Calculated properties

lone Fe adatom at a square-microfaceted A step on Ni(111) by RPBE -> nearest-neighbor Ni distance at the step foot 2.34 Å, qB at the foot of the step 0.37 e, magnitude of the Hirshfeld spin moment at the step's foot 3.26 μ_B
single tungsten adatom on Ta(110) whose surface layer is a quarter Ni by PBEsol (remark: the adatom is metastable, as it's lower once it enters or rearranges the surface; the added element's arrangement is assumed) -> nearest-neighbor Ni distance at the lowest-energy site 2.34 Å, height above the topmost atom of the clean surface at the most stable adsorption site 1.23 Å, Bader charge q in the most favorable site -0.44 e, absolute value of the Hirshfeld-projected spin moment on the adatom, most stable site 0.00 μ_B